Relaxed structures from a DFT study of Bi on Ga's site in GaAs (F-43m)

They can include metastable forms and reference structures, such as a clean host or a free molecule. Learned potentials proposed many of the starting structures, and made any amorphous part.

A periodic cell (As128BiGa127, charge +2), relaxed in r2SCAN:
256
Lattice="-11.3357 11.3357 11.3357 11.3357 -11.3357 11.3357 11.3357 11.3357 -11.3357" pbc="T T T"
Ga 11.326 8.518 -8.517
As 12.763 7.106 -7.106
As 9.918 9.925 -7.088
As 7.09 12.752 -7.079
Ga 11.285 5.732 -5.732
Ga 8.486 8.521 -5.683
As 12.892 4.391 -4.39
As 7.058 4.254 -4.254
As 9.914 7.11 -4.254
As 7.08 9.925 -4.25
As 4.25 12.754 -4.249
Ga 8.436 5.732 -2.883
Ga 5.64 2.834 -2.833
Bi 11.334 2.833 -2.833
Ga 17.029 2.834 -2.833
Ga 14.233 5.732 -2.784
Ga 5.651 8.517 -2.843
Ga 11.335 8.528 -2.833
Ga 8.499 11.343 -2.837
Ga 5.667 14.17 -2.834
Ga 2.83 17 -2.831
As 7.058 1.413 -1.413
As 18.429 1.416 -1.415
As 4.24 4.252 -1.415
As 15.611 4.254 -1.413
As 7.062 7.106 -1.405
As 12.755 7.11 -1.413
As 4.244 9.924 -1.416
As 9.916 9.928 -1.415
As 7.084 12.754 -1.418
As 4.25 15.585 -1.418
As 12.892 1.277 -1.276
As 9.777 4.391 -1.276
Ga 5.647 -0.015 0.016
Ga 17.019 0 0
Ga 2.825 2.831 0.002
Ga 0.002 5.665 -0.003
Ga 5.65 5.667 0
Ga 2.833 8.499 -0.006
Ga 8.501 8.518 0
Ga 5.669 11.336 -0.006
Ga 2.835 14.166 -0.007
Ga 5.664 16.997 0
Ga 2.827 19.835 0
Ga 11.285 -0.065 0.065
Ga 8.436 2.784 0.065
Ga 14.234 2.884 0.066
Ga 11.385 5.733 0.065
As 1.416 -1.411 1.412
As 7.079 -1.422 1.422
As 12.763 -1.439 1.439
As 18.424 -1.418 1.418
As -1.416 1.418 1.417
As 4.243 1.417 1.421
As 9.914 1.413 1.443
As 15.608 1.405 1.439
As 1.414 4.25 1.417
As 7.062 4.262 1.439
As 12.755 4.254 1.443
As 4.246 7.086 1.418
As 9.906 7.106 1.439
As 1.416 9.915 1.41
As 7.083 9.923 1.418
As 4.253 12.753 1.41
As 1.417 15.588 1.407
Ga 5.661 -2.84 2.84
Ga 16.997 -2.829 2.829
Ga 2.827 0 2.837
Ga 19.837 0.006 2.832
Ga -0.001 2.834 2.835
Ga -2.829 5.668 2.837
Ga 2.833 5.662 2.831
Ga 0.008 8.486 2.818
Ga 5.672 8.496 2.829
Ga 2.848 11.321 2.814
Ga 8.507 11.335 2.831
Ga -0.001 14.17 2.808
Ga 5.683 14.161 2.818
Ga 2.833 17.003 2.818
Ga 11.326 -2.85 2.85
Ga 8.486 -0.016 2.854
Ga 14.168 0 2.851
Ga 5.651 2.825 2.85
Ga 11.335 2.834 2.861
Ga 17.019 2.843 2.851
Ga 8.501 5.667 2.85
Ga 14.184 5.683 2.854
Ga 11.344 8.518 2.85
As 18.415 -4.246 4.246
As 1.416 7.078 4.248
As -1.43 9.897 4.229
As 4.255 9.914 4.246
As 1.419 12.749 4.225
As 7.09 12.752 4.248
As -1.422 15.59 4.225
As 4.271 15.598 4.23
As 7.088 -4.25 4.25
As 12.752 -4.257 4.257
As 4.251 -1.413 4.25
As 9.918 -1.421 4.258
As 15.587 -1.418 4.255
As 1.415 1.418 4.252
As 7.08 1.417 4.258
As 12.753 1.415 4.261
As -1.417 4.249 4.252
As 4.244 4.251 4.257
As 9.916 4.252 4.261
As 15.589 4.251 4.258
As 7.083 7.086 4.255
As 12.752 7.088 4.258
As 9.917 9.924 4.257
Ga 0.049 11.271 5.603
Ga 2.897 14.12 5.603
Ga -2.9 14.22 5.603
Ga 5.683 -5.669 5.669
Ga 11.332 -5.671 5.671
Ga 16.982 -5.653 5.653
Ga 2.833 -2.818 5.669
Ga 8.501 -2.837 5.674
Ga 14.162 -2.831 5.668
Ga -0.004 0.007 5.666
Ga 5.664 0 5.674
Ga 11.332 -0.002 5.675
Ga 17 0.006 5.668
Ga -2.832 2.836 5.672
Ga 2.83 2.831 5.671
Ga 8.499 2.831 5.675
Ga 14.171 2.837 5.676
Ga -5.666 5.668 5.674
Ga 0.002 5.66 5.666
Ga 5.67 5.662 5.668
Ga 11.338 5.67 5.675
Ga -2.835 8.486 5.669
Ga 2.848 8.482 5.653
Ga 8.507 8.499 5.668
Ga 5.687 11.32 5.653
As -1.559 12.612 6.944
As 7.094 -7.084 7.084
As 12.749 -7.086 7.086
As 9.919 -4.251 7.086
As 4.272 -4.23 7.073
As 15.579 -4.248 7.085
As 1.417 -1.408 7.084
As 7.089 -1.412 7.085
As 12.75 -1.417 7.086
As -1.417 1.419 7.086
As 4.249 1.418 7.086
As 9.918 1.417 7.087
As -4.251 4.249 7.086
As 1.415 4.248 7.086
As 7.084 4.249 7.086
As 12.751 4.25 7.087
As -1.419 7.075 7.084
As 4.253 7.078 7.085
As 9.919 7.084 7.086
As 15.58 7.079 7.085
As -4.274 9.897 7.074
As 1.419 9.893 7.082
As 7.091 9.915 7.085
As 12.75 9.919 7.086
As 4.276 12.749 7.082
Ga 11.335 -8.502 8.502
Ga 8.508 -5.666 8.505
Ga 14.161 -5.666 8.499
Ga 5.683 -2.818 8.511
Ga 11.335 -2.834 8.502
Ga 2.835 0.007 8.505
Ga 8.504 0.003 8.505
Ga 14.165 0.003 8.499
Ga -0.001 2.834 8.502
Ga 5.667 2.834 8.502
Ga 11.335 2.834 8.502
Ga -2.837 5.66 8.505
Ga 2.835 5.66 8.499
Ga 8.504 5.665 8.499
Ga -5.685 8.485 8.511
Ga -0.001 8.475 8.502
Ga 5.683 8.485 8.493
Ga 11.334 8.502 8.502
Ga 2.898 11.271 8.452
Ga 8.508 11.334 8.499
Ga -2.9 11.271 8.552
As 12.749 -9.918 9.919
As 9.92 -7.085 9.919
As 12.75 -4.251 9.918
As 7.091 -4.247 9.919
As 4.253 -1.41 9.919
As 9.919 -1.417 9.917
As 1.415 1.419 9.918
As 7.084 1.418 9.917
As 12.751 1.418 9.917
As -1.417 4.248 9.918
As 4.25 4.249 9.918
As 9.918 4.25 9.916
As -4.255 7.078 9.919
As 1.417 7.075 9.92
As 7.089 7.079 9.919
As 12.75 7.084 9.917
As -7.093 9.915 9.919
As -1.422 9.893 9.923
As 4.272 9.897 9.931
As 9.919 9.919 9.918
Ga 11.332 -11.333 11.333
Ga 8.508 -8.499 11.338
Ga 8.507 -2.831 11.336
Ga 0.002 0.007 11.338
Ga 5.67 0.006 11.336
Ga 11.338 -0.002 11.328
Ga -2.832 2.831 11.333
Ga 2.83 2.836 11.333
Ga 8.499 2.837 11.328
Ga -0.004 5.66 11.338
Ga 5.664 5.668 11.33
Ga 11.331 5.67 11.328
Ga 2.833 8.485 11.336
Ga 8.501 8.504 11.33
Ga 5.687 -5.653 11.351
Ga 2.848 -2.814 11.351
Ga -2.85 8.482 11.351
As 9.917 -4.257 12.747
As 7.083 -1.418 12.749
As 4.244 1.416 12.747
As 9.916 1.416 12.743
As -4.246 4.251 12.747
As 7.08 4.251 12.746
As -7.085 7.086 12.749
As 9.918 7.088 12.746
As 7.091 -7.085 12.757
As 4.255 -4.246 12.758
As 1.416 -1.41 12.757
As -1.417 1.418 12.753
As 1.415 4.249 12.753
As -1.418 7.078 12.756
As 4.251 7.08 12.754
Ga 8.485 5.683 14.15
Ga 5.672 -2.829 14.176
Ga 2.833 0.006 14.173
Ga 8.501 0 14.153
Ga -0.001 2.834 14.17
Ga 5.651 2.843 14.154
Ga -2.835 5.661 14.173
Ga 2.827 5.667 14.167
As 7.083 -4.255 15.586
As 4.246 -1.418 15.586
As 1.414 1.418 15.587
As 7.062 1.405 15.565
As -1.416 4.249 15.587
As 4.243 4.25 15.583
Ga 2.833 -2.831 17.01
Ga 0.001 0.003 17.007
Ga 5.65 0 17.005
Ga -2.828 2.831 17.002
Ga 2.825 2.837 17.002
As -1.416 1.418 18.422
As 4.24 1.416 18.42
Ga 2.825 -0.002 19.841

A periodic cell (As128BiGa127, charge +1, net moment 1 μB), relaxed in r2SCAN:
256
Lattice="-11.3357 11.3357 11.3357 11.3357 -11.3357 11.3357 11.3357 11.3357 -11.3357" pbc="T T T"
Ga 11.334 8.503 -8.505
As 9.916 9.918 -7.089
As 7.087 12.747 -7.082
Ga 5.665 5.671 -5.667
Ga 8.479 8.506 -5.69
As 4.249 7.086 -4.25
As 9.885 7.076 -4.284
As 7.08 9.918 -4.253
As 4.251 12.741 -4.239
Ga 14.194 5.605 -2.897
Ga 11.272 8.527 -2.897
Ga 5.665 2.834 -2.83
Ga 2.835 5.675 -2.827
Ga 8.488 5.666 -2.836
Ga 5.663 8.503 -2.835
Ga 2.831 11.329 -2.827
Ga 8.49 11.344 -2.842
Ga 5.663 14.17 -2.832
Ga 2.832 17.002 -2.83
As 12.581 6.914 -1.588
As 1.417 1.416 -1.416
As 9.885 4.218 -1.425
As 15.588 4.236 -1.419
As 4.249 4.251 -1.416
As 1.416 7.088 -1.414
As 7.079 7.083 -1.418
As 4.25 9.916 -1.414
As 9.904 9.92 -1.419
As 1.417 12.752 -1.416
As 7.08 12.755 -1.416
As 4.249 15.587 -1.416
As 1.419 18.423 -1.417
Ga 11.334 -0.004 0.002
Ga 2.833 2.834 0
Ga 8.479 2.811 0.004
Ga 14.169 2.818 0
Ga 11.272 5.605 0.025
Ga 0.003 5.666 -0.001
Ga 5.663 5.666 0.002
Ga 2.833 8.502 0
Ga 8.485 8.502 0
Ga 0.003 11.337 0.002
Ga 5.663 11.337 -0.001
Ga 2.833 14.17 0
Ga 0.006 17.011 0.002
As 7.084 -1.418 1.416
As 18.419 -1.418 1.416
As -1.406 1.405 1.418
As 4.249 1.416 1.416
As 9.916 1.413 1.416
As 15.587 1.411 1.419
As 7.08 4.248 1.416
As 12.75 4.236 1.419
As 1.417 4.251 1.416
As -1.412 7.083 1.418
As 4.25 7.088 1.414
As 9.904 7.083 1.419
As 1.416 9.916 1.414
As 7.079 9.92 1.419
As -1.414 12.755 1.417
As 4.249 12.752 1.416
As 1.417 15.587 1.416
As -1.417 18.422 1.416
Ga 2.832 0.001 2.83
Ga 8.501 -0.004 2.832
Ga 14.167 -0.004 2.836
Ga 19.837 -0.002 2.831
Ga 0.001 2.834 2.83
Ga 5.663 2.834 2.832
Ga 11.327 2.822 2.842
Ga 17.005 2.821 2.836
Ga -2.822 5.666 2.836
Ga 2.831 5.675 2.827
Ga 8.49 5.66 2.842
Ga 0.003 8.503 2.836
Ga 5.663 8.5 2.836
Ga -2.823 11.344 2.842
Ga 2.835 11.329 2.827
Ga 8.488 11.338 2.836
Ga 0.003 14.17 2.832
Ga 5.665 14.169 2.83
Ga -2.834 17.007 2.833
Ga 2.835 17.002 2.83
Ga 14.144 5.605 2.897
Ga 11.272 8.477 2.897
As 4.252 -1.416 4.246
As 9.93 -1.416 4.239
As 1.417 1.419 4.247
As 7.087 1.419 4.246
As 4.251 4.263 4.239
As 1.415 12.741 4.239
As -1.42 15.584 4.246
As 4.249 15.584 4.247
As 1.415 18.419 4.246
As 12.753 -4.25 4.251
As 15.585 -1.418 4.251
As 12.753 1.413 4.254
As -1.412 4.248 4.254
As 9.916 4.249 4.253
As 15.594 4.218 4.284
As -4.218 7.076 4.284
As 1.417 7.086 4.251
As 7.08 7.085 4.254
As 12.75 7.083 4.265
As -1.414 9.918 4.254
As 4.249 9.918 4.251
As 9.885 9.927 4.284
As -4.25 12.754 4.253
As 7.079 12.755 4.254
Ga 8.524 -2.838 5.645
Ga 2.829 2.856 5.646
Ga 2.837 14.147 5.646
Ga 11.339 -5.666 5.668
Ga 2.833 -2.834 5.652
Ga 14.169 -2.834 5.668
Ga -0.009 0.008 5.657
Ga 5.669 0.002 5.655
Ga 11.337 -0.004 5.668
Ga 16.999 -0.002 5.668
Ga -2.837 2.836 5.666
Ga 8.499 2.832 5.67
Ga 14.165 2.811 5.691
Ga -5.666 5.666 5.681
Ga 0.001 5.671 5.668
Ga 5.663 5.67 5.668
Ga 11.327 5.66 5.679
Ga -2.812 8.506 5.69
Ga 2.833 8.502 5.668
Ga 8.479 8.497 5.691
Ga -5.66 11.344 5.679
Ga 0.003 11.334 5.668
Ga 5.665 11.332 5.668
Ga -2.833 14.172 5.67
Ga -0.003 17.001 5.655
As 12.751 -7.073 7.097
As 4.252 -4.253 7.071
As 9.922 -4.25 7.083
As 1.415 -1.415 7.071
As 7.117 -1.408 7.052
As 12.753 -1.418 7.086
As -1.419 1.419 7.083
As 9.923 1.419 7.083
As 4.259 1.45 7.052
As -4.249 4.248 7.09
As 12.753 4.248 7.089
As 1.417 4.255 7.083
As 7.087 4.256 7.083
As -7.084 7.083 7.09
As -1.406 7.084 7.097
As 4.249 7.086 7.086
As 9.915 7.085 7.089
As -4.249 9.918 7.089
As 1.417 9.918 7.086
As 7.072 9.92 7.097
As -1.42 12.747 7.083
As 4.249 12.749 7.083
As -7.086 12.755 7.089
As -4.257 15.584 7.083
As 1.408 15.553 7.052
Ga 5.73 -2.859 8.439
Ga 2.808 0.063 8.439
Ga 11.339 -8.502 8.504
Ga 8.512 -5.676 8.494
Ga 11.339 -2.835 8.501
Ga 8.514 0.002 8.5
Ga -0.009 2.845 8.494
Ga 5.669 2.847 8.5
Ga 11.337 2.834 8.506
Ga -2.835 5.671 8.504
Ga 2.832 5.671 8.501
Ga 8.501 5.669 8.506
Ga -5.667 8.503 8.505
Ga 0.006 8.503 8.509
Ga 5.66 8.5 8.509
Ga 11.334 8.5 8.506
Ga -8.501 11.337 8.506
Ga -2.835 11.334 8.506
Ga 2.835 11.332 8.501
Ga 8.501 11.332 8.504
Ga -0.003 14.157 8.5
Ga 5.675 14.158 8.494
As 4.421 -1.246 9.748
As 9.922 -7.087 9.92
As 7.099 -4.253 9.917
As 9.923 -1.416 9.918
As 1.414 1.431 9.917
As 7.117 1.45 9.91
As -1.42 4.255 9.92
As 4.251 4.256 9.918
As 9.93 4.263 9.918
As -4.252 7.086 9.92
As 1.419 7.085 9.922
As 7.084 7.086 9.92
As -7.088 9.916 9.919
As -1.417 9.918 9.92
As 4.247 9.919 9.922
As 9.919 9.917 9.92
As -4.264 12.741 9.918
As 1.415 12.747 9.918
As 7.087 12.748 9.92
Ga 8.524 -8.524 11.332
Ga 5.73 -5.731 11.311
Bi 2.833 -2.834 11.336
Ga 8.517 -2.834 11.336
Ga -0.064 0.063 11.311
Ga 2.833 2.85 11.336
Ga -2.857 2.856 11.332
Ga 8.523 2.856 11.34
Ga -5.676 5.675 11.334
Ga -0.002 5.671 11.334
Ga 5.669 5.671 11.337
Ga -8.502 8.502 11.336
Ga -2.835 8.502 11.336
Ga 2.833 8.502 11.336
Ga 8.501 8.502 11.336
Ga -11.329 11.329 11.334
Ga -5.676 11.329 11.337
Ga 5.669 11.332 11.334
Ga 5.73 0.063 11.361
As 4.247 7.085 12.75
As 1.419 9.919 12.75
As 7.117 -7.118 12.762
As 7.098 -1.415 12.755
As 4.252 1.431 12.755
As -1.451 1.45 12.761
As -4.264 4.263 12.754
As 1.415 4.256 12.754
As 7.087 4.255 12.752
As -7.088 7.088 12.753
As -1.417 7.086 12.752
As -9.916 9.916 12.753
As 4.421 -4.422 12.924
As 1.245 -1.246 12.924
Ga 5.73 -2.809 14.233
Ga 2.858 0.063 14.233
Ga -0.003 2.847 14.172
Ga 5.675 2.845 14.178
Ga -2.834 5.669 14.166
Ga 2.835 5.671 14.171
Ga -5.667 8.5 14.166
Ga 0.006 8.5 14.163
Ga 5.66 8.503 14.163
As 4.252 -1.415 15.601
As 1.407 1.45 15.62
As -1.42 4.256 15.589
As 4.249 4.255 15.589
As -4.249 7.085 15.583
As 7.072 7.084 15.575
Ga 2.833 -2.834 17.019
Ga -0.003 0.002 17.016
Ga -2.833 2.832 17.002
Ga 2.837 2.856 17.026
Ga -5.66 5.66 16.992
As 1.415 -1.416 18.426
As -1.42 1.419 18.426
As -4.25 4.249 18.419

A periodic cell (As128BiGa127), relaxed in r2SCAN:
256
Lattice="-11.3357 11.3357 11.3357 11.3357 -11.3357 11.3357 11.3357 11.3357 -11.3357" pbc="T T T"
Ga 11.333 8.441 -8.441
Ga 8.441 11.334 -8.441
As 7.085 7.086 -7.085
As 9.918 9.919 -7.081
As 12.758 7.041 -7.041
As 7.041 12.758 -7.041
Ga 5.668 5.669 -5.669
Ga 8.499 8.5 -5.664
Ga 11.335 5.639 -5.639
Ga 5.639 11.335 -5.639
As 7.091 4.254 -4.254
As 4.254 7.091 -4.254
As 12.753 4.233 -4.232
As 9.919 7.083 -4.249
As 7.082 9.92 -4.249
As 4.232 12.754 -4.232
Ga 5.676 2.838 -2.838
Ga 11.334 2.823 -2.823
Ga 16.999 2.836 -2.835
Ga 2.838 5.676 -2.838
Ga 8.504 5.67 -2.832
Ga 14.167 5.666 -2.831
Ga 5.669 8.505 -2.832
Ga 11.335 8.501 -2.834
Ga 2.822 11.335 -2.823
Ga 8.5 11.336 -2.834
Ga 5.665 14.168 -2.831
Ga 2.835 17 -2.835
As 1.61 1.611 -1.611
As 7.085 1.418 -1.418
As 12.754 1.412 -1.411
As 18.416 1.417 -1.417
As 4.294 4.294 -1.422
As 9.918 4.25 -1.415
As 15.584 4.253 -1.416
As 1.418 7.086 -1.418
As 7.102 7.103 -1.418
As 12.751 7.086 -1.417
As 4.249 9.919 -1.415
As 9.923 9.924 -1.419
As 1.411 12.755 -1.411
As 7.085 12.751 -1.417
As 4.252 15.585 -1.416
As 1.416 18.416 -1.417
Bi -0.001 0 0
Ga 5.673 0 0
Ga 11.335 0 0
Ga 16.997 0 0
Ga 8.501 2.835 0
Ga 14.169 2.835 0
Ga 2.894 2.894 0.002
Ga -0.001 5.674 0
Ga 5.696 5.696 0.001
Ga 11.335 5.668 0
Ga 2.834 8.502 0
Ga 8.512 8.513 0.001
Ga -0.001 11.336 0
Ga 5.667 11.336 0
Ga 2.834 14.17 0
Ga -0.001 16.998 0
As 7.085 -1.418 1.419
As 12.754 -1.412 1.412
As 18.416 -1.417 1.417
As 4.254 1.417 1.417
As 9.916 1.412 1.412
As 15.585 1.418 1.419
As 1.416 4.255 1.417
As 7.086 4.253 1.416
As 12.752 4.25 1.416
As -1.419 7.086 1.419
As 4.252 7.086 1.416
As 9.919 7.086 1.417
As 1.411 9.916 1.412
As 7.085 9.92 1.417
As -1.412 12.755 1.412
As 4.249 12.753 1.416
As 1.418 15.585 1.419
As -1.418 18.417 1.417
As 1.61 -1.611 1.611
As -1.612 1.611 1.611
Ga 5.676 -2.838 2.839
Ga 11.334 -2.823 2.823
Ga 16.999 -2.836 2.836
Ga 8.501 0 2.835
Ga 14.169 0 2.835
Ga 5.671 2.836 2.836
Ga 11.336 2.823 2.823
Ga 16.994 2.838 2.839
Ga -2.839 5.676 2.839
Ga 2.835 5.671 2.836
Ga 8.503 5.666 2.831
Ga 14.166 5.67 2.833
Ga -0.001 8.502 2.835
Ga 5.665 8.503 2.831
Ga 11.335 8.501 2.834
Ga -2.823 11.335 2.823
Ga 2.822 11.337 2.823
Ga 8.5 11.336 2.834
Ga -0.001 14.17 2.835
Ga 5.669 14.167 2.833
Ga -2.836 17 2.836
Ga 2.838 16.995 2.839
Ga 2.894 0.001 2.895
Ga 0.001 2.894 2.895
As 12.753 -4.233 4.233
As 9.917 4.233 4.233
As 7.081 7.081 4.245
As 12.751 7.083 4.249
As 4.232 9.918 4.233
As -4.233 12.754 4.233
As 7.082 12.752 4.249
As 7.091 -4.254 4.255
As 4.294 -1.423 4.295
As 9.918 -1.416 4.25
As 15.584 -1.416 4.253
As 1.416 1.417 4.255
As 7.086 1.416 4.253
As 12.752 1.416 4.25
As -1.423 4.294 4.295
As 4.25 4.25 4.25
As 15.579 4.254 4.255
As -4.255 7.091 4.255
As 1.415 7.087 4.253
As -1.416 9.919 4.25
As 9.917 9.917 4.25
As 1.415 12.753 4.25
As -1.417 15.585 4.253
As 4.254 15.58 4.255
Ga 11.335 -5.639 5.639
Ga 11.335 5.639 5.639
Ga -5.64 11.335 5.639
Ga 5.639 11.336 5.639
Ga 5.668 -5.669 5.669
Ga 2.838 -2.838 5.677
Ga 8.504 -2.832 5.67
Ga 14.167 -2.831 5.666
Ga -0.001 0 5.674
Ga 5.696 0 5.697
Ga 11.335 0 5.668
Ga -2.839 2.838 5.677
Ga 2.835 2.836 5.672
Ga 8.503 2.831 5.666
Ga 14.166 2.832 5.67
Ga -5.669 5.669 5.669
Ga 0 5.696 5.697
Ga 5.666 5.667 5.667
Ga -2.833 8.505 5.67
Ga 2.83 8.503 5.666
Ga 8.497 8.497 5.66
Ga -0.001 11.336 5.668
Ga -2.832 14.168 5.666
Ga 2.832 14.167 5.67
As 12.758 -7.041 7.042
As 9.913 7.042 7.042
As 7.041 9.913 7.042
As -7.042 12.758 7.042
As 7.085 -7.086 7.086
As 4.254 -4.254 7.092
As 9.919 -4.249 7.083
As 1.418 -1.418 7.086
As 7.102 -1.418 7.103
As 12.751 -1.417 7.086
As -1.419 1.418 7.086
As 4.252 1.416 7.087
As 9.919 1.417 7.086
As 7.081 4.244 7.082
As 12.751 4.249 7.083
As -4.255 4.254 7.092
As 1.415 4.253 7.087
As -7.086 7.086 7.086
As -1.419 7.103 7.103
As 4.244 7.081 7.082
As -4.25 9.92 7.083
As 1.416 9.92 7.086
As -1.417 12.751 7.086
As 4.249 12.752 7.083
Ga 11.333 -8.441 8.441
Ga 11.337 8.441 8.442
Ga -8.442 11.334 8.441
Ga 8.441 11.337 8.441
Ga 8.499 -5.664 8.5
Ga 5.669 -2.832 8.505
Ga 11.335 -2.834 8.501
Ga 2.834 0 8.502
Ga 8.512 0.001 8.513
Ga -0.001 2.835 8.502
Ga 5.665 2.831 8.504
Ga 11.335 2.834 8.501
Ga -2.833 5.67 8.505
Ga 2.83 5.666 8.504
Ga 8.497 5.659 8.498
Ga -5.665 8.5 8.5
Ga 0 8.513 8.513
Ga 5.659 8.497 8.498
Ga -2.835 11.336 8.501
Ga 2.833 11.336 8.501
As 9.724 9.725 9.725
As 9.918 -7.081 9.919
As 7.082 -4.249 9.92
As 4.249 -1.416 9.919
As 9.923 -1.419 9.924
As 1.411 1.412 9.917
As 7.085 1.417 9.92
As 4.232 4.233 9.918
As 9.917 4.25 9.917
As -1.416 4.25 9.919
As 7.041 7.042 9.913
As -4.25 7.083 9.92
As 1.416 7.086 9.92
As -7.081 9.919 9.919
As -1.42 9.924 9.924
As 4.249 9.917 9.917
Ga 8.441 -8.441 11.334
Ga 5.639 -5.639 11.336
Ga 2.822 -2.823 11.335
Ga 8.5 -2.834 11.336
Ga -0.001 0 11.336
Ga 5.667 0 11.336
Ga -2.823 2.823 11.335
Ga 2.822 2.823 11.337
Ga 8.5 2.834 11.336
Ga -5.64 5.639 11.336
Ga 5.639 5.639 11.336
Ga -0.001 5.668 11.336
Ga -8.442 8.441 11.334
Ga 8.441 8.441 11.338
Ga -2.835 8.501 11.336
Ga 2.833 8.501 11.336
As 7.041 -7.041 12.759
As 4.232 -4.233 12.754
As 1.411 -1.412 12.755
As 7.085 -1.417 12.752
As -1.412 1.412 12.755
As 4.249 1.416 12.753
As -4.233 4.233 12.754
As 7.082 4.249 12.752
As 1.415 4.25 12.753
As -7.042 7.041 12.759
As -1.417 7.086 12.752
As 4.249 7.083 12.752
Ga 5.665 -2.831 14.168
Ga 2.834 0 14.17
Ga -0.001 2.835 14.17
Ga 5.669 2.832 14.167
Ga -2.831 5.666 14.168
Ga 2.832 5.67 14.167
As 4.252 -1.416 15.585
As 1.418 1.418 15.586
As -1.417 4.253 15.585
As 4.254 4.254 15.58
Ga 2.835 -2.836 17
Ga -0.001 0 16.998
Ga -2.836 2.836 17
Ga 2.838 2.838 16.995
As 1.416 -1.417 18.417
As -1.418 1.417 18.417
